Calculated properties

When Ni$_2$Zr$_2$Mg (No. 127) is calculated with DFT (r2SCAN), the unscreened plasma energy of free electrons is 3.24 eV, the least unscreened plasma energy over polarisations is 2.86 eV, the lowest plasmon is 14.97 eV, the plasmonic quality −ε1/ε2 at 633 nm is 0.04, the sunlight absorbed by an opaque piece is 41 % and the daylight through a 10 nm film is 24 %.

When Y$_6$C$_2$TeS$_3$ (No. 12) is calculated with DFT (r2SCAN), the unscreened plasma energy of free electrons is 2.94 eV, the least unscreened plasma energy over polarisations is 2.16 eV, the lowest plasmon is 16.77 eV, the sunlight absorbed by an opaque piece is 67 %, the daylight through a 10 nm film is 59 % and the width of hyperbolic range is 0.23 eV.

When β-Ni$_3$Sb (No. 225) is calculated with DFT (r2SCAN), the unscreened plasma energy of free electrons is 6.48 eV, the lowest plasmon is 20.04 eV, the plasmonic quality −ε1/ε2 at 633 nm is 0.25, the sunlight absorbed by an opaque piece is 41 %, the daylight through a 10 nm film is 46 % and the mean interband ε2 from 800 to 2500 nm is 12.

When Ir$_2$TiSc (No. 123) is calculated with DFT (r2SCAN), the unscreened plasma energy of free electrons is 4.85 eV, the least unscreened plasma energy over polarisations is 3.57 eV, the lowest plasmon is 13.14 eV, the sunlight absorbed by an opaque piece is 44 %, the daylight through a 10 nm film is 18 % and the width of hyperbolic range is 0.00 eV.

We ran DFT (r2SCAN) on Al$_5$Ga$_7$ (No. 12) and found that its unscreened plasma energy of free electrons is 10.45 eV, its least unscreened plasma energy over polarisations is 10.12 eV, its lowest plasmon is 14.46 eV, its plasmonic quality −ε1/ε2 at 633 nm is 4.5, its sunlight absorbed by an opaque piece is 5 % and its daylight through a 10 nm film is 8 %.

When Ca$_3$Ge$_3$Si (No. 12) is calculated with DFT (r2SCAN), the unscreened plasma energy of free electrons is 2.33 eV, the least unscreened plasma energy over polarisations is 1.64 eV, the lowest plasmon is 13.97 eV, the sunlight absorbed by an opaque piece is 52 %, the daylight through a 10 nm film is 31 % and the width of hyperbolic range is 0.00 eV.

We ran DFT (r2SCAN) on Mn4Zn5 (I4/mmm) and found that its unscreened plasma energy of free electrons is 4.30 eV, its least unscreened plasma energy over polarisations is 3.85 eV, its lowest plasmon is 13.30 eV, its sunlight absorbed by an opaque piece is 42 %, its daylight through a 10 nm film is 21 % and its width of hyperbolic range is 0.00 eV.

When Fe8Ni (I4/mmm) is calculated with DFT (r2SCAN), the unscreened plasma energy of free electrons is 6.20 eV, the least unscreened plasma energy over polarisations is 6.05 eV, the lowest plasmon is 7.08 eV, the plasmonic quality −ε1/ε2 at 633 nm is 0.20, the sunlight absorbed by an opaque piece is 37 % and the daylight through a 10 nm film is 24 %.